First-principles data

Task: estimate the r²SCAN+rVV10 result for Ni substituting for Ag (site 7 of 8) in In3Ag8Au (P3m1, #156) (1/32 substitution).
Answer: electronic DOS in a window of about ±0.4 eV centered on the Fermi energy 0.282 states/eV per atom

Q: What does hybrid DFT (HSE06) give for Mg2Si3O8 (C2/m, #12)?
A: The theoretical Eg is 7.39 eV.

Task: estimate the MACE-MPA-0 (machine-learned potential) result for Zr8Ni2AlGa (P422).
Answer: shear sound speed (polycrystalline) 2.284 km s⁻¹ and Debye temperature derived from elastic moduli 283.5 K

Q: What does hybrid DFT (HSE06) give for Ti substituting for W in Co2FeW (P4/mmm, #123) (1/8 substitution)?
A: The substitution energy is -1.45 eV.

Q: What does DFT (r2SCAN) give for CuCo4Ti5 (P4/mmm, #123)?
A: The magnetic moment is 0.27 μ_B/atom.

Q: What does DFT (PBEsol) give for Ru substituting for Rh (site 1 of 2) in RhSi3As2 (P1, #1) (1/6 substitution)?
A: The substitution energy is 1.09 eV.

Task: estimate the r²SCAN+rVV10 result for W substituting for Te in InSiTe3 (P-31m, #162) (1/18 substitution).
Answer: d_avg (doped site to nearest atom) 2.625 Å and volumetric strain based on volume per atom -5.591 %

Q: What does SCAN+rVV10 give for Cd substituting for In in Hf4ZnInC2 (P-6m2) (1 in 4)?
A: The electronic DOS in a window of about ±0.4 eV centered on the Fermi energy is 0.482 states/eV per atom.

Task: estimate the DD-r²SCANH result for a neutral vacancy on the Gd sublattice in GdH2O2Cl (P21/m, #11) (24-atom supercell) (remark: doubtful).
Answer: theoretical widest gap in the density of states around EF 3.943 eV

Task: estimate the hybrid DFT (HSE06) result for neutral O at an interstitial site in Co7Ge2Si2 (P3m1, #156) (33-atom supercell).
Answer: electronic DOS in a window of about ±0.4 eV centered on the Fermi energy 0.184 states/eV per atom, spin polarization P close to the Fermi level 13.26 %, net spin magnetization integrated over the cell 27.44 Bohr magnetons and largest local spin magnetic moment μ_spin 1.841 Bohr magnetons

Q: What does HSE06+D3 give for a sheet of MnS6F2 (C2/m, #12) (thickness of 2 layers) (remark: not the ground state)?
A: The EA is 3.58 eV.

Q: What does PET-OMat-S (machine-learned potential) give for AgAu3Sn (Cm)?
A: The bulk modulus B is 95 GPa.

Q: What does hybrid DFT (HSE06) give for Hf substituting for La (next to 12 Ge) in La2IrGe3 (P6/mmm) (1 in 8)?
A: The substitution energy is 2.44 eV.

Q: What does DFT (PBEsol) give for Br substituting for O (site 2 of 3) in Ruddlesden–Popper Ti2Sr3O7 (1/14 substitution) (remark: doubtful)?
A: The net spin magnetization integrated over the cell is 0.253 Bohr magnetons and the largest local spin magnetic moment μ_spin is 0.069 Bohr magnetons.

Q: What does MACE-MPA-0 (machine-learned potential) give for GaMnLa3S7 (P63, #173) (remark: not the ground state)?
A: The E_f is -1.66 eV/atom.

Task: estimate the BEEF-vdW result for the (100) CrMo8W2 surface (C2/m, #12) (t_film = 22.9 Å).
Answer: work function φ 4.46 eV